{"compound": "ScIn2AlO6", "space_group": "No. 8", "system": "uniaxially strained by +1% along [100]", "method": "GGA-PBE", "mean electron mass [electron masses]": 0.31}
{"compound": "CsRbClI", "space_group": "No. 99", "system": "-3.6% biaxial strain parallel to (001)", "method": "GGA-PBEsol", "mean electron mass [electron masses]": 0.38}
{"compound": "Li2TaNbO6", "space_group": "No. 148", "method": "GGA-PBE", "mean electron mass [electron masses]": 0.62}
{"compound": "xenotime-type ScPO4", "system": "-0.5% biaxial strain parallel to (001)", "method": "GGA-PBEsol", "remark": "doubtful", "mean electron mass [electron masses]": 2.24}
{"compound": "ZnSnO2", "space_group": "No. 99", "method": "RPBE+D3", "remark": "doubtful", "mean electron mass [electron masses]": 0.32}
{"compound": "sulvanite-type Cu3TaS4", "space_group": "No. 215", "method": "rSCAN", "mean electron mass [electron masses]": 1.20}
{"compound": "marcasite-type RuAs2", "space_group": "Pnnm", "method": "GGA-PBE", "mean electron mass [electron masses]": 0.77}
{"compound": "InZnSiN3", "space_group": "No. 9", "system": "-1.2% biaxial strain parallel to (001)", "method": "GGA-PBEsol", "mean electron mass [electron masses]": 0.23}
{"compound": "LiC", "space_group": "Immm", "system": "+1% biaxial strain in the (001) plane", "method": "GGA-PBE", "mean electron mass [electron masses]": 0.61}
{"compound": "Ga3Al3AsP5", "space_group": "P1", "method": "RPBE", "remark": "doubtful", "mean electron mass [electron masses]": 0.48}
{"compound": "CO2", "space_group": "No. 180", "method": "r2SCAN+D3(BJ)", "mean electron mass [electron masses]": 1.22}
{"compound": "Mg4SnSiO8", "space_group": "No. 216", "method": "GGA-PBE", "mean electron mass [electron masses]": 0.33}
{"compound": "Sc3InN4", "space_group": "P-43m", "system": "+0.5% biaxial strain in the (111) plane", "method": "mBJ", "mean electron mass [electron masses]": 0.37}
{"compound": "LiCuCl2", "space_group": "No. 166", "method": "GGA-PBE", "mean electron mass [electron masses]": 0.38}
{"compound": "K3ScCl6", "space_group": "No. 225", "method": "GGA-PBEsol", "remark": "doubtful", "mean electron mass [electron masses]": 2.24}
{"compound": "Sc2SeTe2", "system": "sheet", "method": "GGA-PBE", "mean electron mass [electron masses]": 0.55}
{"compound": "YInGa4Al2N8", "space_group": "No. 6", "method": "GLLB-SC", "mean electron mass [electron masses]": 0.22}
{"compound": "GeSi2O6", "space_group": "No. 21", "system": "uniaxially strained by -1% along [100]", "method": "GGA-PBEsol", "mean electron mass [electron masses]": 0.54}
{"compound": "SnPtS2Se2", "system": "nanosheet, +0.8% in-plane biaxial strain", "method": "GGA-PBE", "remark": "doubtful: the result may have an error that comes from the set-up or the analysis", "mean electron mass [electron masses]": 0.51}
{"compound": "AgBi2S3Br", "space_group": "No. 11", "system": "uniaxially strained by +1.2% along [100]", "method": "MS2", "mean electron mass [electron masses]": 0.29}
{"compound": "cubic AlLaO3", "system": "uniaxially strained by +1% along [110]", "method": "r2SCAN+D3(BJ)-ATM+SOC", "mean electron mass [electron masses]": 0.55}
{"compound": "ordered SnS1.5Se0.5", "space_group": "No. 26", "system": "uniaxially strained by +1.2% along [010]", "method": "DFT-LDA", "mean electron mass [electron masses]": 0.30}
{"compound": "Pb2HfSnO6", "space_group": "No. 123", "method": "PW91", "mean electron mass [electron masses]": 0.29}
{"compound": "Mg4Zn3O7", "space_group": "R-3m", "system": "+2.25% uniaxial strain along [0001]", "method": "GGA-PBEsol", "mean electron mass [electron masses]": 0.28}
{"compound": "LaYAl2O6", "space_group": "No. 155", "system": "uniaxially strained by +1.2% along [11-20]", "method": "r²SCAN", "remark": "doubtful: the cells may differ in a second way, such as a distortion that only some of them made, so their differences needn't come from the stated change", "mean electron mass [electron masses]": 0.97}
{"compound": "rock-salt MgS", "space_group": "No. 225", "system": "under biaxial strain of +2% in the (001) plane, other dimensions fixed", "method": "WC", "mean electron mass [electron masses]": 0.35}
{"compound": "YScAlN3", "space_group": "No. 156", "method": "RPBE", "mean electron mass [electron masses]": 0.29}
{"compound": "SnSe", "system": "nanosheet, -1% in-plane biaxial strain", "method": "GGA-PBEsol", "mean electron mass [electron masses]": 0.11}
{"compound": "ordered Hf0.5Zr0.5Cl4", "space_group": "No. 3", "method": "PBE+D3(BJ)", "remark": "doubtful", "mean electron mass [electron masses]": 6.60}
{"compound": "Pb3HgTe4", "space_group": "No. 160", "method": "rev-vdW-DF2", "mean electron mass [electron masses]": 0.10}
{"compound": "Tl3AlGa2S3Se3", "space_group": "No. 8", "method": "r²SCAN", "mean electron mass [electron masses]": 0.13}
{"compound": "Li3As", "space_group": "No. 191", "method": "DFT-LDA", "mean electron mass [electron masses]": 0.36}